formula, symmetry, system, functional, remark, ΔEf [eV]
Ti8PdSi2Sb4, C2, "O_i^0, 30-atom simulation cell, with respect to the elemental phases", MS-B86bl, doubtful: it includes the strain energy of another functional's geometry, -2.4
Sc2Se3, P-31c, "neutral Se interstitial, 40-atom cell, Se-rich", MACE-MPA-0 (machine-learned potential), -, 1.2